Q: What does DFT (r2SCAN) give for Hg on Mg's site in MgO [Fm-3m] (charge 0, atom: Mg with 6 O at 1.98 to 2.12 Å, 4.3 Å from the defect)?
A: The Mg Bader charge q (ground state) is 1.66 e and the defect-induced change in the Bader charge on magnesium is -0.01 e.

Task: estimate the DFT (r2SCAN) result for substitutional Mg on the Zn site at the (111) intrinsic stacking fault in zinc sulfide [F-43m, no. 216] (in the q = 0 charge state).
Answer: magnesium Bader net charge at the nearest site to the fault plane 1.67 e, nearest-neighbour distance of Mg at the site closest to the fault plane 2.419 Å, Q_Bader(Mg), far from the fault 1.67 e, dNN(Mg) far from the fault 2.417 Å and ΔV_rel at a site remote from the fault plane 5.9 Å³

Task: estimate the DFT (r2SCAN) result for an aluminum–magnesium defect pair (Al_Ti–Mg_Ti) in tetragonal strontium titanate [I4/mcm, no. 140] (charge -1, atom: Mg with 5 O at 1.97 to 2.02 Å, part of the defect).
Answer: Mg Bader charge q (ground state) 1.67 e

Task: estimate the DFT (r2SCAN) result for a magnesium–niobium defect pair (Mg_Hf–Nb_Hf) in monoclinic hafnium oxide (charge -1, atom: Mg with 7 O at 2.05 to 2.44 Å, part of the defect).
Answer: Mg Bader charge q (ground state) 1.71 e

Task: estimate the DFT (r2SCAN) result for an interstitial magnesium atom (Mg_i) in Nb4N3 [I4/mmm, no. 139].
Answer: Mg Bader charge 1.49 e, local magnetic moment on Mg 0 Bohr magnetons, defect relaxation volume 14.9 Å³, minimum Mg-N distance 2.25 Å and minimum Mg-Nb distance 2.32 Å

Q: What does DFT (r2SCAN) give for a magnesium–silicon defect pair (Mg_Ga–Si_Ga) in zinc-blende gallium arsenide (charge 0, atom: Mg with 4 As at 2.53 to 2.57 Å, part of the defect)?
A: The Mg Bader charge q (ground state) is 1.53 e.

Task: estimate the DFT (r2SCAN) result for Zr-site Mg in amorphous Cu50Zr50 (average over sites) (remark: a learned potential made the glass).
Answer: q_Bader(Mg) 1.52 e, volume enclosed by the zero-flux surfaces around Mg 6.2 Å³, Mg magnetic moment 0 Bohr magnetons and distance from Mg to its nearest neighbor 2.68 Å

Q: What does DFT (r2SCAN) give for a single additional Mg atom in AlTiN2 [I41/amd, no. 141] (ordered alloy, substitutional on the Al sublattice via kick-out of the host Al)?
A: The Mg Bader charge is 1.72 e, the local magnetic moment on Mg is 0 Bohr magnetons, the defect relaxation volume is 22.9 Å³ and the minimum Mg-N distance is 2.08 Å.